triclinic H2InBr5 (space group P1, #1) by LDA => hole mass (harmonic mean over directions) 1.337 m_e